First-principles data

formula & case & functional & remark & gas-phase electronic contribution to the activation free energy at 25 °C [kJ/mol] & implicit-solvent correction to the activation free energy at 25 °C [kJ/mol] & ΔZPE term of the free-energy barrier ΔG‡ at 25 °C [kJ/mol] & ΔH$_{therm}$ contribution to ΔG‡(25 °C) [kJ/mol] & activation entropy term −TΔS‡ at 25 °C [kJ/mol] \\
\hline
oxidation of the Ge–Ge bond in the germanium cluster model Ge(GeH$_{3}$)$_{2}$(OH)–GeH$_{3}$ by peracetic acid in aqueous solution & 3 extra explicit waters, c(etchant) = 1 mol/L, oxidation in one step & ωB97M-V/SMD//B3LYP-D4 & this method missed its lab check; B3LYP-D4 and ωB97M-V disagree, so the saddle may be misplaced; probably too high, as this functional overestimates saddles with a long O-O bond; ωB97M-V's barriers for Ge and SiGe are far above those from measured etch rates & 62.6 & 11.2 & 1.8 & 0.8 & 55.7 \\
HF-mediated Sn–O bond scission in the SnO$_{2}$ model cluster Sn(OH)$_{3}$-OSn(OH)$_{3}$ in water & microsolvated by 4 extra waters, 1 mol/L etchant, metal binds the entering ligand first & ωB97M-V/SMD//B3LYP-D4 & this method missed its lab check; the metal has fewer neighbors than in many solids, so may react far more easily than its film; the metal may hold too few waters; ωB97M-V's barriers on metals are below measured ones; forms with a further bridge, which can be much lower, were left out & 48.2 & 2.4 & 3.9 & -2.2 & 3.9 \\
HCl-mediated In–As bond scission in the InAs model cluster In(OH)$_{2}$(H$_{2}$O)-AsH$_{2}$ in water & 3 extra explicit H2O, [preassociated etchant] = 1 M, via initial coordination of the entering group to the metal & ωB97M-V/SMD//B3LYP-D4 & this method missed its lab check; the metal has fewer neighbors than in many solids, so may react far more easily than its film; the metal may hold too few waters; ωB97M-V's barriers on metals are below measured ones & 142.1 & -34.1 & -11.8 & -3.8 & 9.9 \\
HF-mediated Y–O bond scission in the Y$_{2}$O$_{3}$ model cluster Y(OH)$_{2}$(H$_{2}$O)-OY(OH)$_{2}$(H$_{2}$O) in water & microsolvated by 3 extra waters, 1 mol/L etchant, metal binds the entering ligand first & ωB97M-V/SMD//B3LYP-D4 & this method missed its lab check; the metal has fewer neighbors than in many solids, so may react far more easily than its film; the metal may hold too few waters; ωB97M-V's barriers on metals are below measured ones; forms with a further bridge, which can be much lower, were left out & 43.7 & -0.8 & -5.1 & -3.3 & 5.7 \\
Ge wet-etch step modeled by Ge-Ge cleavage of the GeH$_{2}$(OH)-GeH$_{3}$ cluster with F⁻(aq) & 3 extra explicit H2O, [etchant] = 1 M, associative pathway & ωB97M-V/SMD//B3LYP-D4 & this method missed its lab check; ωB97M-V's barriers for Ge and SiGe are far above those from measured etch rates & -10.6 & 85.0 & -3.1 & -3.2 & 58.6 \\
the aqueous cleavage of the Si-O bond of Si(OH)2-O in the ring Si(OH)2O(SiH2O)4 (a cluster model of SiO2) by water (helped by H3PO4) & 3 further explicit waters, etchant at 1 mol/L, associative path & ωB97M-V/SMD//B3LYP-D4 & this method missed its lab check & 50.0 & -30.7 & 5.0 & -3.7 & 68.2 \\
the aqueous cleavage of the Si-N bond of Si(NHSiH3)2(OH)-NHSiH3 (a cluster model of silicon nitride) by water (helped by NH4⁺) & 3 further explicit waters, etchant at 1 mol/L, associative path & ωB97M-V/SMD//B3LYP-D4 & this method missed its lab check; ωB97M-V's Si-N barriers are far below those from measured etch rates & -43.2 & 67.3 & 6.2 & 0.5 & 54.1 \\
the aqueous oxidation of the Si-Si bond of Si(OH)3-SiH3 (a cluster model of silicon) by H2O2 & 2 further explicit waters, etchant at 1 mol/L, multistep oxidation & ωB97M-V/SMD//B3LYP-D4 & this method missed its lab check & 28.7 & 11.7 & 2.5 & -2.3 & 54.4 \\
aqueous cleavage of the Si-O bond of Si(CH2Cl)(OH)2-OSiH3 (a cluster model of a low-k film or a silane's monolayer) by OH⁻ & 3 extra explicit H2O, [etchant] = 1 M, associative pathway & ωB97M-V/SMD//B3LYP-D4 & this method missed its lab check & 61.1 & -7.1 & -2.9 & -2.2 & 5.1 \\
reaction Ge(GeH$_{3}$)$_{2}$(OH)-GeH$_{3}$ + OH⁻ (Ge-Ge cleavage, aqueous, Ge cluster model) & 3 extra explicit H2O, [etchant] = 1 M, associative pathway & ωB97M-V/SMD//B3LYP-D4 & this method missed its lab check; ωB97M-V's barriers for Ge and SiGe are far above those from measured etch rates & -50.2 & 80.4 & -1.8 & -1.7 & 58.0 \\
wet-etch step in which aqueous HF$_{2}$⁻ breaks the Si-N bond of the SiCN cluster model Si(CH$_{3}$)(OH)$_{2}$-NHSiH$_{3}$ & 3 extra explicit H2O, [etchant] = 1 M, associative pathway & ωB97M-V/SMD//B3LYP-D4 & this method missed its lab check; ωB97M-V's Si-N barriers are far below those from measured etch rates & 37.1 & -46.1 & 18.1 & -1.1 & 55.1 \\
the aqueous cleavage of the B-N bond of B(OH)2-NHB(NH2)2 (a cluster model of boron nitride) by F⁻ & 3 further explicit waters, etchant at 1 mol/L, associative path & ωB97M-V/SMD//B3LYP-D4 & this method missed its lab check & -16.3 & 17.2 & 10.8 & -6.0 & 67.4 \\